Simulation summary

| formula | space group | system | theory | remark | result |
|---|---|---|---|---|---|
| CH2NH2(a) → CH2(a) + NH2(a) on the Si-terminated (111) surface of TiSi2 with the C54 structure | - | - | harmonic transition-state theory on optB88-vdW//rev-vdW-DF2 | the same calculation in rev-vdW-DF2 missed its lab check on barriers | log₁₀ of the forward rate constant k_f (s⁻¹) at 200 °C 1.7; log₁₀ of the forward rate constant k_f (s⁻¹) at 300 °C 3.7; log₁₀ of the forward rate constant k_f (s⁻¹) at 400 °C 5.2; common logarithm of the rate constant of the back reaction in s⁻¹ per site, at 300 °C and unit coverages -1.7 |
| cubic Pt7Li | No. 225 | cell and coordinates from the r²SCAN meta-GGA | r2SCAN meta-GGA | - | ρ₀λ product (constant mean free path approximation) 5.40 ×10⁻¹⁶ Ω m² |